First-principles data

Q: What does GAM give for a neutral Pd-site vacancy (V$_\text{Pd}$) (11-fold site) in SrPd$_6$Sb$_4$ (strontium palladium antimonide) (P-6m2) (33 atoms/cell)?
A: The density of states within about 0.4 eV of the Fermi level is 0.505 states/eV per atom.

Q: What does DFT-PBEsol give for Au incorporated on the Ni sublattice (Au$_\text{Ni}$) in L12 Ni$_3$Ge (Pm-3m) (dopant: Au, 16.7%)?
A: The density of states within about 0.4 eV of the Fermi level is 0.571 states/eV per atom.

Q: What does PET-OMat-S (machine-learned potential) give for Fe3Co2Pt4 (C2/m)?
A: The bulk modulus is 222 GPa.

Q: What does r2SCAN+D3(BJ) give for Ca substituting for Te in TeO3 (R-3c) (1 in 8) (remark: doubtful: it includes the strain energy of another functional's geometry)?
A: The substitution energy is 3.52 eV.

Q: What does DFT-PBEsol give for the Sr-Ca-Mg compound SrCa$_4$Mg (P4/mmm)?
A: The lowest optical phonon at the zone centre (negative if imaginary) is 59.39 cm⁻¹.

Q: What does DFT-HSE06 give for Ba2UCu2S5 (C2/m)?
A: The calculated gap between filled and empty levels is 1.440 eV and the largest spin moment on one atom is 1.875 μB.

Q: What does rVV10 give for a neutral Mn interstitial in MnI4 (P-1) (30-atom cell, Mn-rich)?
A: The formation energy is -1.04 eV.

Q: What does SOGGA give for the InZnGeAs$_3$(010) surface (Cm) (8.2 Å slab) (remark: doubtful: it includes the strain energy of another functional's geometry)?
A: The surface energy is 0.60 J/m2.

Q: What does SevenNet-l3i5 (machine-learned potential) give for Ru incorporated on the Si sublattice (Ru$_\text{Si}$) in ε-FeSi (P2$_1$3) (substituted fraction x = 1/16)?
A: The substitution energy is 2.16 eV.

Q: What does AM05 give for Ga incorporated on the Al sublattice (Ga$_\text{Al}$) (site 1 of 3) in Ag-Al compound AgAl$_5$ (P4/mmm) (substituted fraction x = 1/20)?
A: The density of states within about 0.4 eV of the Fermi level is 0.369 states/eV per atom.

Q: What does PET-MAD-S 1.6 (machine-learned potential) give for Cd substituting for Al in NiAs-type AlAs (P63/mmc) (1 in 24)?
A: The substitution energy is 0.83 eV.

Task: estimate the DFT-PBEsol result for a neutral Br-site vacancy (V$_\text{Br}$) in Na$_4$BrI$_3$ (Pm-3m) (32 atoms/cell).
Answer: net spin moment of the cell 0.926 μB and largest spin moment on one atom 0.007 μB

Task: estimate the DFT-HSE06 result for Ir5In3 (Cmmm).
Answer: density of states within about 0.4 eV of the Fermi level 0.507 states/eV per atom

Q: What does RS-DDH give for MgSnO$_2$ (magnesium tin oxide) (Aem2)?
A: The calculated widest gap near the Fermi level is 2.311 eV and the calculated gap between filled and empty levels is 2.311 eV.

Q: What does DFT-r2SCAN give for a (001)-oriented surface of Tm-Au compound TmAu$_2$ (I4/mmm) (9.0 Å slab)?
A: The surface energy is 1.15 J/m2.

Task: estimate the DFT (LDA) result for Bi substituting for Te (next to 4 Pb and 2 Sn) in Pb3SnSe2Te2 (P1) (1 in 8) (remark: doubtful: it includes the strain energy of another functional's geometry).
Answer: substitution energy 1.22 eV

Task: estimate the DFT (LDA) result for a (001)-oriented surface of NaCdAs (sodium cadmium arsenide) (Pnma) (4.0 Å slab) (remark: doubtful: it includes the strain energy of another functional's geometry).
Answer: surface energy 0.58 J/m2

Task: estimate the DFT-r2SCAN result for the Sr$_2$Ba$_2$P$_2$O(100) surface (I4/mmm) (4.8 Å slab).
Answer: surface energy 0.60 J/m2

Q: What does DFT-r2SCAN give for Ba$_4$PBiO (I4mm)?
A: The electron effective mass is 0.26 m_e.

Task: estimate the DFT-PBEsol result for the Ti-Mn-Fe compound Ti$_5$Mn$_4$Fe (P4/mmm) (remark: without LO-TO splitting).
Answer: highest zone-center phonon 350 cm-1

Q: What does DFT-PBEsol give for Au incorporated on the Ag sublattice (Au$_\text{Ag}$) (3-fold site) in Ag$_2$BiO$_3$ (silver bismuth oxide) (Pnn2) (substituted fraction x = 1/8)?
A: The substitution energy is 0.54 eV.

Q: What does DFT-PBEsol give for Bi incorporated on the As sublattice (Bi$_\text{As}$) in enargite Cu$_3$AsS$_4$ (substituted fraction x = 1/4)?
A: The substitution energy is 0.36 eV.

Q: What does DFT-HSE06 give for CdCu$_2$SiS$_2$Se$_2$ (Fmm2)?
A: The calculated widest gap near the Fermi level is 1.888 eV and the calculated gap between filled and empty levels is 1.888 eV.

Q: What does DFT-r2SCAN give for a (10-10)-oriented surface of BaMn$_3$As$_3$ (barium manganese arsenide) (P6$_3$/m) (15.0 Å slab) (remark: doubtful)?
A: The surface energy is 0.38 J/m2.

Q: What does r2SCAN+D3(BJ) give for a neutral Al interstitial (Al$_\text{i}$) in Al$_3$In$_3$PAs$_5$ (R3) (24-atom cell, μ$_i$ = μ$_i$(pure element)) (remark: doubtful: it includes the strain energy of another functional's geometry)?
A: The formation energy is 2.83 eV.

Task: estimate the vdW-DF result for N incorporated on the S sublattice (N$_\text{S}$) (next to 3 Nb) in MoNbS$_2$Se$_2$ (Imm2) (substituted fraction x = 1/8).
Answer: density of states within about 0.4 eV of the Fermi level 0.297 states/eV per atom

Task: estimate the DFT-r2SCAN result for Hg$_3$Te$_2$Se (Pm).
Answer: density 7.716 g/cm³, mean distance to the nearest neighbour 2.751 Å, lattice constant a 7.881 Å, lattice constant b 4.565 Å, lattice constant c 11.51 Å and β of the conventional cell 103.3 °

Task: estimate the DFT-r2SCAN result for Ga substituting for Cd in Cd2SnSiAs4 (I-42m) (1 in 8).
Answer: density of states within about 0.4 eV of the Fermi level 0.135 states/eV per atom

Task: estimate the r2SCAN+D3(BJ) result for a neutral Se vacancy (site 1 of 2) in MgCd7Se3Te5 (Cm) (32-atom cell).
Answer: calculated widest gap near the Fermi level 1.214 eV and calculated gap between filled and empty levels 1.214 eV

Task: estimate the DFT-r2SCAN result for BaPb4S5 (Immm).
Answer: formation energy -1.02 eV/atom

Task: estimate the DFT-HSE06 result for a slab model of the (100) surface of YInGaN$_3$ (yttrium indium gallium nitride) (ca. 11 Å thick, in the ordered crystal's own setting).
Answer: ionization potential 6.36 eV

Task: estimate the DFT-PBEsol result for Mg4Pt2InAl (P-6m2).
Answer: volume 18.5 Å³/atom